crystal, space group, case, method, result
AlB5P5As, Pm, uniaxial strain ∥ [010]: +1%, HSE, calculated direct band gap 0.888 eV
AlWNb, I4mm, -, PBEsol+DMFT, largest long-lived d-shell local moment in the paramagnetic state 0.047 Bohr magnetons; max. instantaneous d moment 1.711 Bohr magnetons; mass enhancement m*/m 1.047